Calculated properties

With DFT-PBE, we obtain for a neutral iron-on-lutetium antisite (Fe(Lu)) in LuFeGaO4 [#160] (28-atom supercell, referenced to the pure elements) a formation energy of 6.11 eV.

With PET-OMat-S (machine-learned potential), we obtain for SnGe4Se2Te3 [#8] (remark: without LO-TO splitting) a highest zone-center phonon of 183 cm-1.

Calculations on a neutral oxygen monovacancy (V(O)) (next to 3 Mg and 3 Zn) in Mg2ZnO3 [#164] (+1.2% biaxial strain in the (0001) plane (cubic {111}), 24-atom supercell, referenced to the pure elements) with DFT (LDA) yield a formation energy of 5.93 eV.

Calculations on a neutral O vacancy (next to 2 Ru and 1 Ti) in TiRuO4 [P-421m] (24-atom cell, from the pure elements) with MACE-MPA-0 (machine-learned potential) yield a formation energy of 3.50 eV.

With DFT-r2SCAN, we obtain for Ru [#63] a density of states within about 0.4 eV of the Fermi level of 0.816 states/eV per atom.

With DFT-PBEsol, we obtain for FeCoAs2(1 0 0) [#31] (slab thickness = 10.2 Å) (remark: doubtful) a density of states within about 0.2 eV of the Fermi level of 0.898 states/eV per atom.

With DFT (LDA), we obtain for the (110) surface of W4Ag [I4/mmm] (9.1 Å film) a density of states within about 0.2 eV of the Fermi level of 0.773 states/eV per atom.

With revPBE+D3(BJ), we obtain for ordered AlAs0.8Sb0.2(11-20) [#160] (slab thickness = 4.1 Å) an electron affinity of 3.73 eV.

Calculations on a magnesium substitutional on manganese (Mg(Mn)) in ilmenite-type MnNiO3 (x_Mg = 25%) with DFT-r2SCAN (remark: not the ground state) yield a net spin moment of the cell of 15 μB and a largest spin moment on one atom of 3.063 μB.

With DFT-PBE, we obtain for ordered Mg0.5Zn0.5(0 0 1) [#12] (slab thickness = 18.4 Å) a mean distance to the nearest neighbour of 2.782 Å, a distance between the film's outermost nuclei of 16.87 Å and a shortest distance between two atoms of 2.673 Å.

Calculations on V12FeCoNi2 [#202] with revPBE yield a formation energy of -0.17 eV/atom.

Calculations on InSb(0 0 1) [#205] (slab thickness = 11.9 Å) with DFT-r2SCAN yield an ionization potential of 4.58 eV. In experiments on InSb (F-43m), the ionisation energy is 4.8 eV (photoemission threshold).

With DFT-PBE, we obtain for TiGeO4 [Cmmm] (remark: doubtful: it includes the strain energy of another functional's geometry) a formation energy of -2.29 eV/atom.

With SevenNet-l3i5 (machine-learned potential), we obtain for In2Ga4PSb4As [Pm] a shear modulus (Hill average) of 19.89 GPa, a Young's modulus (Hill average) of 51.44 GPa, a highest zone-centre vibration of the computed cell of 313.9 cm⁻¹, an energy of mixing from In2Ga4PAs5 and In2Ga4PSb5 in the Pm structure of 5.815 meV/atom, a Poisson's ratio (Hill average) of 0.293 and a Vickers hardness (empirical estimate) of 3.003 GPa.

With PBE+D3(BJ), we obtain for MoW2Se3Te3 [#8] a hole mass (harmonic mean over directions) of 1.183 m_e and an energy of mixing from MoSeTe and WSeTe in the R3m structure of -1.754 meV/atom.

With DFT-PBEsol, we obtain for ZnO(1 0 0) [#136] (slab thickness = 5.5 Å) an electron affinity of 4.07 eV. Experimentally, ZnO (P63mc) has an electron affinity of 4.45 eV.

With rVV10, we obtain for tetragonal SnO (remark: doubtful: it includes the strain energy of another functional's geometry) a formation energy of -1.45 eV/atom. In the lab, it shows a formation enthalpy of -286.2 kJ/mol (298 K).

Calculations on Ta2WMo2 [#12] with PET-MAD-S 1.6 (machine-learned potential) yield a formation energy of -0.08 eV/atom.

Calculations on ordered Sn0.25Ge0.125Si0.625 [#111] with WC yield a calculated gap between filled and empty levels of 0.126 eV.

Calculations on wolframite InNbO4(0 0 1) (slab thickness = 5.2 Å) with PW91 yield an ionization potential of 6.99 eV.

Calculations on Sn3PbSe4 [#221] with MACE-MPA-0 (machine-learned potential) yield a highest zone-centre vibration of the computed cell of 96.19 cm⁻¹ and an energy of mixing from PbSe and SnSe in the Fm-3m structure of 4.347 meV/atom.

Calculations on a 2D form of ordered SnSe0.25S0.75 [#6] (1L) with HSE06@PBE yield an electron affinity of 3.07 eV.

With MS2, we obtain for HfInC2 [P2/m] a density of states within about 0.4 eV of the Fermi level of 0.413 states/eV per atom.

With DFT-PBEsol, we obtain for Au2InSnBi2(11-20) [#160] (slab thickness = 7.1 Å) (remark: doubtful) a density of states within about 0.2 eV of the Fermi level of 0.414 states/eV per atom.